We ran RPBE//r2SCAN+rVV10 on the reaction Al* + 3 F* → Al vacancy + AlF3(g) at a top Al atom (originally bonded to 5 F) on α-AlF3(11-20) (simulation cell with a 1.39 nm² cross-section parallel to the surface) (remark: not checked against measurements) and found that its desorption energy of the etching product is 2.24 eV. When the reaction Hf(CH3CN)* + 4 F* → Hf vacancy + HfF4(CH3CN)(g) at a top Hf atom (originally bonded to 6 F) on HfF4 surface with (100) orientation (simulation cell with a 1.52 nm² cross-section parallel to the surface) is calculated with ωB97M-V//r2SCAN+rVV10 (remark: not checked against measurements), the desorption energy of the etching product is 4.57 eV. We ran HSE06-D3(BJ)//r2SCAN+rVV10 on the reaction AlCl3* → Al vacancy + AlCl3(g) at a top Al atom (originally bonded to 3 O and 3 F) on fluorinated (0001)-oriented alpha-phase Al2O3, fluorine areal density 15.3×10¹⁴ cm⁻² (simulation cell with a 1.37 nm² cross-section parallel to the surface) (remark: not checked against measurements; a state may be metastable) and found that its desorption energy of the etching product is 1.80 eV. We ran rev-vdW-DF2//r2SCAN+rVV10 on the reaction Hf(dmae)* + 3 F* → Hf vacancy + HfF3(dmae)(g) (dmae = 2-dimethylaminoethoxide) at a top Hf atom (originally bonded to already come out onto the surface, 6.3 Å from its site, and has 6 F) on fluorinated (-111) facet of m-HfO2 carrying 18.3 F per square nanometre (with surface reconstruction, 1.31 nm² surface cell) (remark: not checked against measurements; the surface has many rebuilt forms, and lower ones may exist; the surface is metastable, as it has a lower form) and found that its desorption energy of the etching product is 2.47 eV. We ran RPBE//r2SCAN+rVV10 on the reaction HfCl4* → Hf vacancy + HfCl4(g) at a top Hf atom (originally bonded to 6 F) on HfF4 surface with (100) orientation (simulation cell with a 1.52 nm² cross-section parallel to the surface) (remark: not checked against measurements; a state may be metastable) and found that its desorption energy of the etching product is -0.99 eV.